First-principles data

With rev-vdW-DF2, we obtain for an ordered monolayer of the phosphonic acid C12H27O3P (R-PO(OH)2 → RPO3* + H2, R = dodecyl) on pristine TiN(100) (grafting density 4.48 molecules/nm², 2 per simulation cell) (remark: this kind of calculation missed its lab check; such changes were mostly too negative) a coating-induced work function change of 1.79 eV.
With harmonic transition-state theory on r2SCAN+rVV10//rev-vdW-DF2, we obtain for the reaction Rh(MeCp)(chd)* + H* → Rh(chd)* + MeCpH* on Rh(111) (MeCpH: 1-methylcyclopentadiene, chd: 1,3-cyclohexadiene) (remark: the same calculation in rev-vdW-DF2 missed its lab check on barriers; the saddle is only one stage's, and another may be higher; DFT didn't follow the whole path; the saddle is mainly another motion than the bond's breaking; the slab's lower magnetic state isn't used) a log10(k_f/s⁻¹) at 200 °C, per site at unit coverages of 1.0, a log10(k_f/s⁻¹) at 300 °C, per site at unit coverages of 3.0, a log10(k_f/s⁻¹) at 400 °C, per site at unit coverages of 4.3 and a log10 of the reverse rate constant in s⁻¹ at 300 °C, per site at unit coverages of -9.5.
Calculations on interstitial N in a stack of a-SiO2 between W(110) electrodes, O-enriched by 1.8 per nm² (separation of 1.3 Å from the electrode's top atomic plane facing interface 1, areal concentration 8.8×10¹³ cm⁻²) with LAK (remark: one site in one model; not checked against measurements) yield a formation energy at the metal gate Fermi level, chemical potential from N2 molecules of -1.54 eV.
With HSE06, we obtain for Al incorporated on the Zn sublattice complexed with Li incorporated on the Zn sublattice (AlZn–LiZn) in InGaZnO4 (P2/m) (ordered cation distribution, stable (not metastable) configuration for each charge state) (remark: not checked against measurements) a defect relaxation volume for q = 0 of -8.4 Å³, a strain derivative of the formation energy in charge state 0 under tensile biaxial strain in the (001) plane of 57 meV/% and a strain derivative of the defect formation energy under uniaxial tension along [100], charge state 0 of 23 meV/%.
With harmonic transition-state theory on optB88-vdW//rev-vdW-DF2, we obtain for surface decomposition of Si3H8* to SiH3SiH2SiH2* + H* on the Si termination of Mo3Si(110) (remark: the same calculation in rev-vdW-DF2 missed its lab check on barriers; an adsorbate has partly split; it probably has a faster way to split) a log10 of the reverse rate constant in s⁻¹ at 300 °C, per site at unit coverages of 12.5.
Calculations on interstitial Cl (Cl_i) in tetragonal perovskite PbTiO3 (μ_Cl − μ_Cl(elemental) = 0 eV) with r2SCAN with HSE06 band edges (remark: a lower state may be missing; not checked against measurements) yield a defect formation energy at the valence band maximum (q = +3) of 2.18 eV.
Calculations on a Zn atom (bonded to 5 O; 3.05 Å from the defect) at an O vacancy holding one H (charge -1; as H on metal; the missing O was bonded to 2 Ga and 2 Zn; nearest metals Zn at 1.9 Å, Ga at 2.1 Å, Ga at 2.1 Å, Zn at 2.2 Å and Zn at 3.2 Å) in non-crystalline Ga-Zn oxide of metal composition Ga:Zn = 1:1 with LAK on r2SCAN geometries (remark: such values missed their lab check; a learned potential made the glass; metals trap two of the electrons, and in HSE06 such forms are almost never as stable as charge +1) yield a ⁶⁷Zn quadrupolar coupling constant C_Q of -16.2 MHz.
Calculations on Zn incorporated on the Si sublattice (ZnSi) in 4H-SiC (4H polytype, charge -1, spin 1/2, on the hexagonal site of Si, about Cs symmetry, nucleus: Si with 4 C at 1.86 to 1.90 Å, 1.86 Å from the atom with the most spin, mean of 2 alike) with PBEsol on HSE06 geometries (remark: a mean over unlike nuclei or directions; the isotropic part lacks core polarization) yield an A_iso(²⁹Si) of 15.9 MHz and an axial spin-dipolar term b of the ²⁹Si A-tensor (A∥ = a_iso + 2b) of -0.71 MHz.